Computed values

r2SCAN on HSE06 geometries run on alpha-Al2O3, Zn atom occupying an Al lattice site adjacent to a Zn atom occupying an Al lattice site, charge +1, spin 3/2, about C1 symmetry (remark: the ground state is unsure) finished: net spin on all the Al atoms = -0.04 electrons, net spin on all the O atoms = 2.69 electrons, net spin on all the Zn atoms = 0.35 electrons
HSE06 hybrid DFT run on orthorhombic HfO2 (space group Pca2_1), F atom occupying an O lattice site adjacent to an Al atom occupying a Hf lattice site, charge +1, spin 1/2, on the O site with 3 Hf at a mean 2.10 Å, about C1 symmetry (remark: a lower, rearranged state exists; the electron may be partly the host's own) finished: net spin on all the Al atoms = -0.01 electrons, net spin on all the F atoms = 0.00 electrons, net spin on all the Hf atoms = -0.01 electrons, net spin on all the O atoms = 1.03 electrons